First-principles data

DFT-r2SCAN predicts that Co5Pt4 [Cmcm] has a net magnetic moment of 1.28 μB per atom. DFT-r2SCAN predicts that RuIrSb2Te2 [P21] has a calculated band gap of 0.00 eV. DFT-r2SCAN gives the (01-12) surface of MgBe2(PO4)2 [P-3c1] a surface energy of 0.55 J/m². DFT-r2SCAN gives the Nb2Mo3O14(001) surface [Pm] (remark: may be polar) a surface energy of 0.89 J/m².